DFT results

Sr<sub>12</sub>Fe<sub>8</sub>O<sub>27</sub> in P-1 by r2SCAN+U => electrons per atom (filled shells, Fe 3d) 5.6, band centre from the Fermi level (filled shells, Fe 3d) -6.08 eV, electrons per atom (filled shells, O 2p) 5.2, band centre from the Fermi level (filled shells, O 2p) -2.64 eV